Calculated properties

AlSiTe (space group R-3m), sheet, 2 layers | HISS+SOC | electron affinity 3.30 eV
TiNbGe (space group P4/nmm), Mg substituting for Ti, 1 in 8 | HSE12 | density of states within about 0.4 eV of the Fermi level 0.442 states/eV per atom
La$_{2}$YO$_{3}$(11-20) surface (space group P-3m1, No. 164), slab thickness = 10.5 Å | BEEF-vdW | calculated band gap 0.00 eV
scheelite-type barium tungstate, Bi atom occupying a W lattice site, 1 out of 4 | DD-RSH-CAM | calculated widest gap near the Fermi level 2.696 eV | calculated gap between filled and empty levels 1.198 eV | net spin moment of the cell 1 μB | largest spin moment on one atom 0.498 μB